Computed values

When CsHg2TlTe4 in I222 is calculated with PET-MAD-S 1.6+D3(BJ) (machine-learned potential), the formation energy is -0.43 eV/atom.
We ran hybrid DFT (HSE06) on Ba2SrZn in P4/mmm and found that its density of states within about 0.4 eV of the Fermi level is 0.913 states/eV per atom.
We ran PET-MAD-S 1.6 (machine-learned potential) on a neutral Cu vacancy (site 3 of 3) in La2Cu4Zn3In in P-4m2 (30-atom cell, μ_i = μ_i(pure element)) and found that its formation energy is 0.40 eV.
When BaLa4 in I4/mmm is calculated with HSEsol, the calculated band gap is 0.00 eV.
When Ba2SrZn2Ga2 (11-20) in R-3m (slab thickness = 9.0 Å) is calculated with PET-OMat-S (machine-learned potential), the surface energy is 0.45 J/m2.
We ran mBEEF on kesterite Cu2ZnGeS4 in I-4 and found that its median energy of the optical transitions is 5.279 eV.
When MgSc5Se6 (010) in C2/m (slab thickness = 5.7 Å) is calculated with PET-OMat-S (machine-learned potential), the surface energy is 0.81 J/m2.
When substitutional Mn on the Mg site (7-fold site) in Ba2Mg6Sn3 in P31m (substituted fraction x = 1/18) is calculated with MS2, the density of states within about 0.4 eV of the Fermi level is 0.357 states/eV per atom, the spin polarisation near the Fermi level is -0.85 %, the net spin moment of the cell is 3.984 μB and the largest spin moment on one atom is 4.204 μB.